Relaxed structures from a DFT study of interstitial Zn in GaAlSb2 (P-4m2)

They can include metastable forms and reference structures, such as a clean host or a free molecule. Learned potentials proposed many of the starting structures, and made any amorphous part.

A periodic cell (Al12Ga12Sb24Zn, charge +2), relaxed in r2SCAN+rVV10:
49
Lattice="-4.3383 -8.6766 -6.1288 4.3383 -8.6766 6.1288 -8.6766 4.3383 6.1288" pbc="T T T"
Al -6.564 -6.569 -2.977
Al -2.152 -6.396 -2.934
Sb -6.404 -4.312 -1.582
Sb -2.154 -12.956 -1.527
Sb -6.49 -8.716 -1.473
Sb -2.148 -8.626 -1.51
Sb -2.151 -4.221 -1.468
Ga -8.527 -4.439 -0.058
Ga -4.324 -12.977 -0.012
Ga -4.311 -8.663 0.021
Ga 0.016 -4.338 0.038
Ga -4.322 -4.338 0.053
Zn -10.824 -3.371 0.814
Sb -4.312 -10.836 1.518
Sb 0.022 -10.824 1.523
Sb -8.649 -6.537 1.536
Sb -4.311 -6.51 1.539
Sb 0.008 -6.504 1.534
Sb -4.33 -2.162 1.536
Sb -0.046 -15.126 1.557
Sb 0.016 -2.165 1.552
Sb -8.595 -2.131 1.556
Al -6.482 -10.826 3.04
Al -2.15 -10.801 3.045
Al -6.473 -6.53 3.074
Al -2.149 -6.499 3.081
Al -10.817 -6.442 3.074
Al -2.166 -2.169 3.085
Al -6.421 -2.255 3.17
Sb -6.49 -13.072 4.495
Sb -6.497 -8.701 4.608
Sb -2.152 -8.667 4.609
Sb 2.101 -8.605 4.554
Sb -2.146 -4.337 4.604
Sb -6.5 -0.06 4.645
Sb -6.479 -4.413 4.66
Ga 4.221 -8.744 6.08
Ga -8.661 -8.625 6.11
Ga -4.328 -8.646 6.102
Ga -8.659 -4.32 6.144
Ga -4.291 -4.346 6.144
Ga -0.012 -8.668 6.159
Ga -4.323 -0.033 6.155
Sb 0.037 -6.475 7.633
Sb -4.308 -6.51 7.659
Sb -4.327 -2.192 7.667
Al -2.132 -6.652 9.165
Al -6.483 -6.455 9.181
Al -6.498 -2.086 9.181

A periodic cell (Al12Ga12Sb24Zn), relaxed in r2SCAN+rVV10:
49
Lattice="-4.3383 -8.6766 -6.1288 4.3383 -8.6766 6.1288 -8.6766 4.3383 6.1288" pbc="T T T"
Al -6.502 -6.529 -3.067
Al -2.174 -10.851 -3.046
Al -2.185 -6.515 -3.044
Sb -6.418 -4.332 -1.591
Sb -2.194 -13.038 -1.519
Sb -6.481 -8.684 -1.516
Sb -2.194 -8.687 -1.465
Sb -2.177 -4.326 -1.516
Ga -0.016 -13.015 -0.022
Ga -0.006 -4.361 -0.009
Ga -8.563 -4.321 -0.046
Ga -4.324 -4.333 0.02
Ga -4.345 -8.693 0.072
Sb -0.012 -15.178 1.502
Sb -4.35 -10.882 1.55
Sb 0.012 -10.849 1.483
Sb -8.664 -6.524 1.505
Sb -4.348 -6.496 1.542
Sb -0.004 -6.501 1.518
Zn -10.812 -4.346 1.501
Sb -4.335 -2.169 1.533
Sb -0.018 -2.22 1.519
Sb -8.676 -2.123 1.512
Al -2.144 -10.828 3.035
Al 2.152 -10.861 3.057
Al -6.521 -10.836 3.069
Al -6.513 -6.497 3.079
Al -2.166 -6.5 3.067
Al 2.159 -6.505 3.062
Al -6.508 -2.16 3.064
Al -2.17 -2.179 3.084
Sb -6.48 -13.009 4.594
Sb -6.51 -8.67 4.604
Sb -2.147 -8.675 4.59
Sb 2.132 -8.687 4.558
Sb -6.511 -4.325 4.599
Sb -2.175 -4.346 4.619
Sb -6.517 0.002 4.601
Ga 0.006 -8.685 6.133
Ga 4.294 -8.697 6.097
Ga -4.321 -8.644 6.11
Ga -0.013 -4.361 6.149
Ga -8.667 -4.329 6.136
Ga -4.349 -4.335 6.136
Ga -4.33 -0.016 6.106
Sb -4.346 -2.167 7.649
Sb -4.346 -6.498 7.653
Sb -0.006 -6.527 7.664
Al -2.175 -6.512 9.194

A periodic cell (Al12Ga12Sb24Zn, charge +1, atomic moments summing to 0.5 μB), relaxed in r2SCAN+rVV10:
49
Lattice="-4.3383 -8.6766 -6.1288 4.3383 -8.6766 6.1288 -8.6766 4.3383 6.1288" pbc="T T T"
Al -6.51 -6.537 -3.064
Al -2.17 -10.898 -3.018
Al -2.174 -6.475 -3.017
Sb -6.414 -4.335 -1.59
Sb -2.18 -13.064 -1.493
Sb -6.508 -8.676 -1.506
Sb -2.182 -8.689 -1.5
Sb -2.164 -4.302 -1.498
Ga -8.566 -4.331 -0.069
Ga -4.358 -8.69 0.036
Ga -4.322 -4.342 0.028
Sb 0.001 -15.187 1.515
Sb -4.339 -10.864 1.532
Sb 0.001 -10.846 1.501
Sb -8.675 -6.515 1.511
Sb -4.34 -6.511 1.529
Sb -0.014 -6.514 1.52
Zn -10.817 -4.348 1.491
Sb -4.333 -2.171 1.528
Sb -0.006 -2.185 1.524
Sb -8.678 -2.149 1.511
Al -2.158 -10.819 3.047
Al 2.159 -6.508 3.048
Al -6.511 -10.824 3.06
Al -6.504 -6.488 3.073
Al -2.173 -6.507 3.073
Al -6.502 -2.182 3.072
Al -2.179 -2.161 3.092
Sb -6.492 -13.009 4.587
Sb -6.512 -8.664 4.592
Sb -2.166 -8.675 4.605
Sb 2.106 -8.683 4.561
Sb -6.496 -4.335 4.608
Sb -2.166 -4.341 4.602
Sb -6.515 -0.008 4.593
Ga -8.665 -8.671 6.12
Ga -0.015 -8.681 6.147
Ga 4.267 -8.684 6.071
Ga -4.344 -8.649 6.11
Ga -8.656 -4.336 6.125
Ga -4.329 -4.337 6.133
Ga -0.018 -4.346 6.143
Ga -8.661 -0.021 6.13
Ga -4.354 -0.02 6.118
Sb -4.334 -6.502 7.651
Sb -0.001 -6.511 7.658
Sb -4.342 -2.174 7.652
Al -6.513 -6.515 9.174
Al -2.169 -6.523 9.194

A periodic cell (Al12Ga12Sb24Zn, charge +2), relaxed in r2SCAN+rVV10 with forces of up to 0.11 eV/Å left:
49
Lattice="-4.3383 -8.6766 -6.1288 4.3383 -8.6766 6.1288 -8.6766 4.3383 6.1288" pbc="T T T"
Al -2.176 -10.84 -3.07
Al -2.19 -6.517 -3.066
Al -6.518 -6.498 -3.015
Sb -2.261 -13.007 -1.54
Sb -6.515 -8.658 -1.481
Sb -2.223 -8.681 -1.525
Sb -2.25 -4.351 -1.537
Sb -6.506 -4.356 -1.448
Ga -8.678 -8.669 0.041
Ga -4.357 -8.664 0.042
Ga -8.715 -4.349 0.014
Ga -0.017 -0.023 0.012
Ga -4.351 -13.006 0.082
Ga -4.346 -4.336 0.08
Sb -0.036 -15.221 1.541
Sb 0.012 -10.971 1.474
Sb -8.685 -6.5 1.537
Sb 0.003 -6.405 1.49
Sb -8.686 -2.198 1.546
Sb -4.33 -10.824 1.562
Sb -4.333 -6.513 1.568
Sb -4.336 -2.174 1.58
Sb -0.031 -2.169 1.551
Zn -0.596 -8.694 2.638
Al -6.517 -10.862 3.08
Al -2.198 -10.901 3.134
Al 2.167 -10.858 3.074
Al -6.524 -6.479 3.071
Al 2.174 -6.505 3.076
Al -2.198 -6.425 3.139
Al -6.521 -2.153 3.086
Al -2.176 -2.145 3.119
Sb -6.532 -13.017 4.613
Sb -6.558 -8.666 4.572
Sb 2.125 -8.684 4.611
Sb -6.485 -4.324 4.613
Sb -6.494 -0.002 4.624
Sb -2.234 -8.656 4.738
Sb -2.164 -4.292 4.679
Ga -8.753 -8.849 6.014
Ga -8.69 -4.351 6.042
Ga -8.726 0.144 6.008
Ga -4.538 -8.686 6.241
Ga 0.003 -8.679 6.214
Ga -4.351 -4.326 6.165
Sb -4.335 -6.492 7.673
Sb 0.003 -6.501 7.7
Sb -4.341 -2.165 7.669
Al -2.171 -6.512 9.224

A periodic cell (Al12Ga12Sb24Zn, charge +2), relaxed in r2SCAN+rVV10 with forces of up to 0.13 eV/Å left:
49
Lattice="-4.3383 -8.6766 -6.1288 4.3383 -8.6766 6.1288 -8.6766 4.3383 6.1288" pbc="T T T"
Al -2.223 -10.848 -3.052
Al -6.425 -6.452 -3.124
Al -2.194 -6.5 -3.084
Sb -2.197 -8.66 -1.554
Sb -2.214 -4.319 -1.566
Sb -2.205 -13.013 -1.529
Sb -6.453 -8.692 -1.486
Sb -6.546 -4.328 -1.537
Ga -0.036 -12.973 -0.018
Ga -4.379 -12.833 -0.046
Ga -0.048 -8.665 -0.012
Ga -8.731 -4.37 -0.026
Ga -4.367 -4.299 -0.024
Ga -4.253 -8.569 0.093
Ga -0.161 -4.285 0.092
Sb 0.022 -15.175 1.44
Sb -4.386 -10.76 1.548
Sb -0.053 -10.826 1.504
Sb -8.733 -6.51 1.524
Sb -0.043 -6.501 1.503
Sb -8.726 -2.195 1.477
Sb -4.378 -2.13 1.499
Sb -0.047 -2.113 1.54
Sb -4.369 -6.413 1.554
Al 2.107 -10.828 3.042
Al -6.559 -2.204 3.008
Al -2.227 -2.166 3.048
Al -6.567 -10.848 3.057
Al -2.196 -10.827 3.061
Al -6.555 -6.511 3.056
Al -2.187 -6.488 3.067
Al 2.101 -6.491 3.059
Zn -4.381 1.111 3.825
Sb -6.554 -13.037 4.564
Sb -6.57 -8.682 4.568
Sb -2.221 -8.661 4.585
Sb 2.132 -8.663 4.571
Sb -6.576 -4.342 4.574
Sb -2.216 -4.322 4.597
Sb -6.662 -0.049 4.61
Ga -4.401 -8.726 6.074
Ga -0.042 -8.679 6.077
Ga 4.295 -8.676 6.084
Ga -4.405 -4.363 6.076
Ga -4.404 -0.058 6.244
Sb -0.039 -6.445 7.545
Sb -4.455 -6.547 7.559
Sb -4.398 -2.251 7.658
Al -2.347 -6.485 9.119

A periodic cell (Al12Ga12Sb24Zn, charge +2), relaxed in r2SCAN+rVV10 with forces of up to 0.10 eV/Å left:
49
Lattice="-4.3383 -8.6766 -6.1288 4.3383 -8.6766 6.1288 -8.6766 4.3383 6.1288" pbc="T T T"
Al -2.197 -10.856 -3.078
Al -6.52 -6.532 -3.094
Al -2.176 -6.516 -3.068
Sb -2.227 -13.037 -1.571
Sb -6.552 -8.701 -1.561
Sb -6.579 -4.374 -1.558
Sb -2.116 -8.692 -1.544
Sb -2.164 -4.375 -1.516
Ga -4.329 -8.689 -0.139
Ga -4.393 -4.232 -0.12
Ga -0.002 -8.694 0.044
Ga 0.001 -4.359 0.014
Ga -0.032 -0.032 -0.007
Ga -0.186 -13.046 0.071
Ga -8.677 -4.372 0.057
Sb -0.001 -15.23 1.519
Sb -4.304 -10.971 1.465
Sb 0.01 -10.871 1.534
Sb -8.68 -6.553 1.545
Sb 0 -6.52 1.527
Sb -4.324 -6.432 1.476
Sb -8.672 -2.206 1.549
Sb -4.364 -2.181 1.524
Sb -0.016 -2.19 1.512
Zn -5.268 -8.707 2.414
Al -2.181 -2.194 3.037
Al -6.535 -10.992 3.114
Al -2.158 -10.87 3.072
Al 2.174 -10.888 3.082
Al 2.163 -6.556 3.066
Al -6.559 -6.462 3.134
Al -2.161 -6.538 3.069
Al -6.51 -2.202 3.088
Sb -2.185 -8.704 4.596
Sb 2.155 -8.713 4.595
Sb -2.258 -4.357 4.57
Sb -6.506 -0.046 4.628
Sb -6.499 -13.11 4.662
Sb -6.557 -8.735 4.722
Sb -6.505 -4.335 4.67
Ga -0.086 -4.497 6.011
Ga -0.006 -8.706 6.119
Ga -4.342 -0.033 6.146
Ga -4.303 -8.708 6.178
Ga -4.346 -4.377 6.19
Sb -0.023 -6.552 7.647
Sb -4.333 -6.545 7.683
Sb -4.33 -2.194 7.669
Al -2.168 -6.57 9.215

A periodic cell (Al12Ga12Sb24Zn, charge +2), relaxed in r2SCAN+rVV10:
49
Lattice="-4.3383 -8.6766 -6.1288 4.3383 -8.6766 6.1288 -8.6766 4.3383 6.1288" pbc="T T T"
Al -6.491 -6.51 -3.045
Sb -2.13 -12.938 -1.609
Sb -2.202 -8.66 -1.566
Sb -2.194 -4.328 -1.564
Sb -6.511 -8.678 -1.527
Sb -6.517 -4.352 -1.517
Ga -4.43 -12.92 0.019
Ga -4.342 -8.679 -0.018
Ga -8.689 -4.363 -0.006
Ga -4.339 -4.383 -0.023
Sb -0.077 -10.838 1.445
Sb -0.061 -2.183 1.446
Sb -0.029 -15.187 1.492
Sb -8.686 -6.531 1.501
Sb -4.342 -6.53 1.51
Sb -0.021 -6.515 1.459
Sb -8.708 -2.183 1.482
Sb -4.324 -10.808 1.555
Sb -4.337 -2.264 1.559
Al -10.908 -6.407 2.938
Al 2.077 -10.908 2.951
Al -6.517 -6.503 3.036
Al -2.164 -6.513 3.03
Al -10.868 -2.155 3.028
Al -6.554 -2.169 3.027
Al -6.522 -10.855 3.053
Al -2.159 -10.867 3.089
Al -2.157 -2.154 3.07
Sb 2.193 -8.726 4.547
Sb -6.508 -13.012 4.584
Sb -6.511 -8.674 4.553
Sb -2.198 -8.667 4.582
Sb -2.198 -4.35 4.563
Sb -6.535 -4.333 4.552
Sb -6.518 -0.009 4.559
Zn 1.049 -6.487 5.364
Ga -8.658 -13.004 6.114
Ga -8.651 -8.696 6.108
Ga -4.375 -8.699 6.105
Ga -8.701 -4.336 6.06
Ga -4.378 -4.348 6.069
Ga -8.693 -0.007 6.062
Ga -4.36 0.015 6.082
Ga -0.089 -8.812 6.175
Sb -4.41 -6.506 7.587
Sb -4.282 -2.176 7.561
Sb -0.071 -6.544 7.759
Al -6.469 -2.155 9.024
Al -2.342 -6.5 9.214

A periodic cell (Al12Ga12Sb24Zn, charge +1, atomic moments summing to 0.5 μB), relaxed in r2SCAN+rVV10 with forces of up to 0.19 eV/Å left:
49
Lattice="-4.3383 -8.6766 -6.1288 4.3383 -8.6766 6.1288 -8.6766 4.3383 6.1288" pbc="T T T"
Al -6.547 -6.544 -3.068
Al -2.203 -10.878 -3.035
Al -2.208 -6.526 -3.045
Sb -2.179 -13.053 -1.519
Sb -6.521 -8.699 -1.523
Sb -2.171 -8.698 -1.528
Sb -6.531 -4.371 -1.508
Sb -2.185 -4.364 -1.513
Ga -0.014 -13.06 -0.002
Ga -4.342 -8.689 -0.018
Ga -4.343 -4.355 0.021
Ga -0.019 -4.364 0.016
Ga -0.052 -0.017 0.038
Ga -8.749 -4.441 0.084
Sb -0.028 -15.2 1.541
Sb -4.316 -10.875 1.492
Sb 0.06 -10.864 1.463
Sb -4.354 -6.536 1.513
Sb 0.003 -6.533 1.528
Sb -8.697 -2.187 1.55
Sb -4.34 -2.198 1.532
Sb -0.014 -2.195 1.53
Sb -8.695 -6.608 1.581
Al -2.089 -10.876 3.003
Al -2.182 -6.513 3.043
Al -6.499 -10.871 3.051
Al 2.158 -10.873 3.092
Al -6.499 -6.521 3.073
Al 2.171 -6.533 3.067
Al -6.498 -2.183 3.072
Al -2.174 -2.191 3.077
Sb -6.563 -13.05 4.619
Sb -6.513 -8.7 4.607
Sb -2.167 -8.689 4.593
Sb 2.151 -8.697 4.602
Sb -6.508 -4.353 4.596
Sb -2.184 -4.364 4.601
Sb -6.53 -0.025 4.616
Zn -4.194 -10.925 4.68
Ga -0.003 -8.721 6.145
Ga -0.015 -4.388 6.116
Ga -8.675 -4.333 6.109
Ga -4.348 -4.344 6.126
Ga -4.352 -0.04 6.124
Ga -4.352 -8.61 6.173
Sb -0.025 -6.539 7.642
Sb -4.342 -2.192 7.647
Sb -4.34 -6.463 7.703
Al -2.16 -6.542 9.214

A periodic cell (Al12Ga12Sb24Zn), relaxed in r2SCAN+rVV10 with forces of up to 0.22 eV/Å left:
49
Lattice="-4.3383 -8.6766 -6.1288 4.3383 -8.6766 6.1288 -8.6766 4.3383 6.1288" pbc="T T T"
Al -6.514 -6.502 -3.105
Al -2.177 -6.526 -3.059
Sb -2.129 -13.046 -1.571
Sb -6.476 -8.719 -1.561
Sb -2.147 -8.714 -1.556
Sb -6.497 -4.307 -1.552
Sb -2.161 -4.358 -1.54
Zn -8.605 -6.614 -1.414
Ga -4.313 -8.723 -0.02
Ga -8.667 -4.281 0.043
Ga -4.332 -4.348 -0.022
Sb 0.018 -15.199 1.498
Sb -4.322 -10.899 1.48
Sb 0.043 -10.882 1.494
Sb -8.644 -6.562 1.5
Sb -4.315 -6.535 1.474
Sb 0.017 -6.548 1.509
Sb -4.349 -2.188 1.496
Sb 0.019 -2.197 1.498
Sb -8.666 -2.134 1.575
Al -2.147 -10.842 3.012
Al -10.825 -6.541 3.037
Al -6.463 -6.547 3.04
Al -2.161 -6.529 3.035
Al -2.168 -2.199 3.013
Al -6.464 -10.893 3.059
Al 2.171 -6.568 3.073
Al -6.483 -2.222 3.075
Sb -6.501 -13.036 4.61
Sb -6.476 -8.711 4.564
Sb -2.18 -8.696 4.56
Sb 2.173 -8.741 4.59
Sb -6.487 -4.39 4.588
Sb -2.175 -4.354 4.552
Sb -6.501 -0.083 4.613
Ga 0.016 -4.351 6.032
Ga -8.64 -8.704 6.095
Ga -4.328 -8.707 6.118
Ga -0.008 -8.723 6.074
Ga -8.661 -4.376 6.11
Ga -4.318 -4.44 6.12
Ga -8.675 -0.037 6.128
Ga -8.68 4.321 6.12
Ga -4.313 -0.189 6.185
Sb 0.032 -6.519 7.533
Sb -4.265 -6.574 7.652
Sb -4.317 -2.335 7.7
Al -2.057 -6.551 9.209
Al -6.458 -6.549 9.157

A periodic cell (Al24Ga24Sb48Zn, charge +1, atomic moments summing to 0.5 μB), relaxed in r2SCAN+rVV10:
97
Lattice="8.6766 0 -12.2576 4.3383 13.0149 -6.1288 8.6766 4.3383 12.2576" pbc="T T T"
Sb 10.844 8.675 -13.786
Sb 10.84 13.015 -13.773
Sb 15.185 13.012 -13.754
Ga 13.003 8.666 -12.256
Ga 12.992 13.014 -12.24
Sb 8.658 2.194 -10.743
Sb 8.677 6.516 -10.736
Sb 13.018 6.512 -10.725
Sb 13.028 10.837 -10.739
Sb 8.679 10.852 -10.743
Sb 17.348 15.192 -10.739
Al 10.841 2.212 -9.159
Al 10.844 6.521 -9.202
Al 10.853 10.824 -9.222
Al 15.194 10.839 -9.193
Al 15.189 15.181 -9.194
Sb 6.506 4.343 -7.659
Sb 6.508 8.665 -7.664
Sb 10.856 8.686 -7.652
Sb 15.194 8.676 -7.652
Sb 6.509 13.011 -7.678
Sb 10.93 13.015 -7.711
Sb 15.203 13.012 -7.66
Sb 10.85 4.381 -7.628
Ga 8.675 8.653 -6.153
Ga 8.779 13.02 -6.201
Ga 8.666 4.349 -6.131
Ga 13.031 4.344 -6.123
Ga 13.027 8.676 -6.138
Ga 13.053 13.016 -6.127
Ga 17.359 13.01 -6.132
Sb 4.336 2.172 -4.614
Sb 8.688 2.187 -4.611
Sb 4.339 6.503 -4.608
Sb 8.676 6.513 -4.597
Sb 13.011 6.518 -4.611
Sb 4.326 10.824 -4.616
Sb 8.696 10.832 -4.616
Sb 13.021 10.847 -4.619
Sb 17.345 10.847 -4.614
Zn 6.529 13.012 -4.641
Sb 13.02 15.189 -4.614
Sb 17.35 15.183 -4.615
Al 6.511 2.186 -3.093
Al 6.503 6.488 -3.071
Al 10.849 6.508 -3.067
Al 15.182 6.523 -3.086
Al 15.184 10.845 -3.069
Al 10.872 10.851 -3.052
Al 19.514 10.851 -3.081
Al 10.869 15.176 -3.051
Al 15.186 15.182 -3.066
Al 19.503 15.189 -3.055
Al 6.508 10.792 -3.029
Sb 15.113 4.336 -1.577
Sb 6.517 4.329 -1.522
Sb 10.838 4.339 -1.534
Sb 2.169 4.352 -1.534
Sb 6.513 8.632 -1.493
Sb 10.843 8.675 -1.526
Sb 15.177 8.676 -1.53
Sb 10.853 13.016 -1.514
Sb 15.184 13.015 -1.531
Ga 17.267 4.338 -0.056
Ga 8.684 4.341 0
Ga 12.987 4.337 0.004
Ga 4.336 4.364 -0.023
Ga 8.692 8.669 0.014
Ga 13.014 8.681 -0.006
Ga 17.354 8.701 -0.025
Ga 8.7 13.011 0.016
Ga 13.027 13.014 0
Ga 17.349 13.015 -0.009
Sb 4.356 2.193 1.517
Sb 8.686 6.506 1.528
Sb 13.012 6.515 1.512
Sb 8.682 10.843 1.527
Sb 13.009 10.85 1.515
Sb 13.014 15.193 1.514
Al 15.178 10.839 3.047
Al 10.845 15.162 3.041
Al 15.184 15.155 3.046
Al 6.517 6.51 3.063
Al 10.853 6.503 3.064
Al 15.161 6.5 3.074
Al 10.852 10.843 3.063
Sb 6.508 4.343 4.598
Sb 10.844 4.338 4.599
Sb 10.845 8.675 4.597
Sb 10.843 13.016 4.601
Ga 8.678 4.336 6.117
Ga 13.005 4.339 6.122
Ga 8.685 8.675 6.125
Ga 13.011 8.674 6.116
Ga 13.019 12.987 6.104
Sb 8.675 6.505 7.642
Al 10.843 6.53 9.178

A periodic cell (Al24Ga24Sb48Zn, charge +2), relaxed in r2SCAN+rVV10:
97
Lattice="8.6766 0 -12.2576 4.3383 13.0149 -6.1288 8.6766 4.3383 12.2576" pbc="T T T"
Al 10.855 10.827 -15.332
Sb 10.86 8.678 -13.775
Sb 15.204 13.032 -13.783
Sb 10.959 12.986 -13.728
Ga 8.694 4.363 -12.257
Ga 13.028 8.69 -12.256
Ga 8.668 12.971 -12.112
Ga 13.154 13.077 -12.126
Sb 8.746 2.162 -10.782
Sb 8.684 6.509 -10.72
Sb 13.01 6.534 -10.724
Sb 8.685 10.769 -10.702
Sb 13.016 10.85 -10.72
Sb 17.356 15.201 -10.726
Al 6.633 2.222 -9.221
Al 10.87 2.196 -9.175
Al 6.524 6.529 -9.178
Al 10.85 6.532 -9.18
Al 6.508 10.856 -9.168
Al 10.862 10.867 -9.165
Al 15.188 10.872 -9.177
Sb 6.522 4.352 -7.64
Sb 10.851 4.364 -7.646
Sb 6.518 8.688 -7.631
Sb 10.848 8.695 -7.639
Sb 15.177 8.703 -7.644
Sb 6.527 13.022 -7.639
Sb 10.846 13.03 -7.632
Sb 15.183 13.037 -7.637
Ga 4.343 4.339 -6.133
Ga 8.697 4.386 -6.118
Ga 13.006 4.354 -6.109
Ga 4.343 8.673 -6.124
Ga 8.686 8.714 -6.113
Ga 13.013 8.696 -6.118
Ga 4.347 12.99 -6.142
Ga 8.685 13.037 -6.105
Ga 13.018 13.021 -6.117
Ga 17.349 13.02 -6.119
Sb 4.337 2.192 -4.58
Sb 8.687 2.245 -4.558
Sb 4.345 6.504 -4.609
Sb 8.679 6.546 -4.594
Sb 13.012 6.527 -4.603
Sb 4.348 10.843 -4.603
Sb 8.68 10.873 -4.587
Sb 13.014 10.858 -4.597
Sb 17.357 10.867 -4.586
Sb 13.006 15.195 -4.604
Sb 17.356 15.2 -4.592
Al 2.181 6.512 -3.065
Al 6.511 6.519 -3.063
Al 10.853 6.527 -3.062
Al 6.509 10.856 -3.056
Al 10.852 10.872 -3.055
Al 15.177 10.856 -3.061
Al 15.177 15.167 -3.082
Al 2.168 2.18 -3.031
Al 6.508 2.176 -3.037
Al 10.869 2.193 -3.037
Al 15.154 6.529 -3.04
Sb 2.185 4.357 -1.514
Sb 6.488 4.355 -1.525
Sb 10.846 4.368 -1.513
Sb 15.19 4.351 -1.519
Sb 6.505 8.689 -1.526
Sb 10.831 8.695 -1.517
Sb 15.19 8.694 -1.499
Sb 10.845 13.035 -1.513
Sb 15.182 13.022 -1.516
Ga 8.662 4.322 -0.023
Ga 13.019 4.322 -0.012
Ga 4.341 4.365 0.021
Ga 8.664 8.718 0
Ga 13.004 8.863 -0.029
Ga 8.687 13.034 0.016
Ga 17.359 12.981 -0.021
Ga 13.012 13.063 -0.005
Sb 4.349 2.195 1.533
Sb 8.615 6.509 1.468
Sb 13.02 6.57 1.456
Sb 8.671 10.868 1.535
Sb 13.02 15.204 1.549
Sb 13.014 10.934 1.574
Al 10.725 6.559 3.033
Al 6.511 2.183 3.076
Al 6.494 6.54 3.078
Al 10.827 10.868 3.081
Al 10.837 15.19 3.079
Zn 13.018 5.398 3.845
Sb 6.486 4.363 4.602
Sb 10.839 8.688 4.616
Sb 10.844 13.028 4.628
Sb 10.728 4.308 4.654
Ga 8.66 8.719 6.132
Ga 8.534 4.409 6.26
Sb 8.667 6.589 7.706

A periodic cell (Al24Ga24Sb48Zn), relaxed in r2SCAN+rVV10:
97
Lattice="8.6766 0 -12.2576 4.3383 13.0149 -6.1288 8.6766 4.3383 12.2576" pbc="T T T"
Sb 10.85 8.672 -13.782
Sb 10.852 13.013 -13.783
Sb 15.182 13.007 -13.72
Ga 8.681 8.672 -12.262
Ga 13.025 8.669 -12.268
Ga 8.685 13.01 -12.262
Ga 13.002 13.013 -12.227
Sb 8.649 2.196 -10.748
Sb 8.679 6.51 -10.736
Sb 13.019 6.509 -10.739
Sb 8.68 10.841 -10.74
Sb 13.025 10.828 -10.739
Sb 17.358 15.191 -10.741
Al 10.846 2.15 -9.193
Al 10.852 6.505 -9.201
Al 6.512 10.832 -9.199
Al 10.858 10.826 -9.215
Al 15.193 10.837 -9.195
Sb 6.513 4.337 -7.658
Sb 10.857 4.344 -7.659
Sb 6.512 8.67 -7.655
Sb 10.851 8.671 -7.666
Sb 15.193 8.671 -7.652
Sb 6.517 13.012 -7.664
Sb 10.935 13.014 -7.718
Sb 15.211 13.014 -7.665
Ga 8.783 13.019 -6.185
Ga 4.349 4.332 -6.13
Ga 8.69 4.344 -6.144
Ga 13.023 4.342 -6.137
Ga 8.69 8.661 -6.144
Ga 13.018 8.683 -6.141
Ga 13.054 13.015 -6.141
Ga 17.372 13.013 -6.137
Sb 4.344 2.164 -4.61
Sb 8.685 2.185 -4.613
Sb 4.34 6.497 -4.606
Sb 8.685 6.504 -4.614
Sb 13.009 6.516 -4.624
Sb 4.314 10.814 -4.614
Sb 8.712 10.825 -4.618
Sb 17.363 10.846 -4.614
Sb 13.024 10.851 -4.615
Zn 6.529 13.01 -4.638
Sb 13.025 15.177 -4.612
Sb 17.354 15.181 -4.612
Al 2.175 2.176 -3.071
Al 6.521 2.188 -3.084
Al 10.852 2.174 -3.069
Al 2.171 6.507 -3.069
Al 6.515 6.506 -3.075
Al 10.85 6.51 -3.07
Al 15.172 6.515 -3.086
Al 10.869 10.845 -3.058
Al 6.512 10.851 -3.063
Al 15.191 10.851 -3.076
Al 10.867 15.184 -3.059
Al 15.189 15.182 -3.068
Al 19.509 15.18 -3.059
Sb 15.12 4.339 -1.568
Sb 2.17 4.339 -1.528
Sb 6.509 4.343 -1.534
Sb 10.832 4.341 -1.528
Sb 6.516 8.662 -1.526
Sb 10.853 8.673 -1.523
Sb 15.181 8.679 -1.542
Sb 10.845 13.014 -1.52
Sb 15.187 13.014 -1.528
Ga 8.671 4.333 -0.004
Ga 12.989 4.334 -0.004
Ga 17.282 4.335 -0.038
Ga 4.347 4.358 -0.017
Ga 8.681 8.662 -0.003
Ga 13.023 8.671 -0.003
Ga 17.345 8.697 -0.021
Ga 8.686 13.008 0.027
Ga 13.019 13.01 -0.006
Sb 4.371 2.196 1.512
Sb 8.678 6.499 1.522
Sb 13.009 6.5 1.52
Sb 8.685 10.826 1.523
Sb 13.019 10.841 1.517
Sb 13.019 15.178 1.519
Al 10.844 15.176 3.049
Al 6.511 6.506 3.061
Al 10.845 6.502 3.064
Al 15.168 6.506 3.067
Al 10.852 10.832 3.059
Al 15.185 10.842 3.058
Sb 6.52 4.339 4.605
Sb 10.854 4.334 4.604
Sb 10.857 8.669 4.606
Sb 10.854 13.007 4.588
Ga 8.687 4.336 6.13
Ga 8.687 8.674 6.126
Ga 13.012 12.99 6.115
Sb 8.68 6.506 7.652
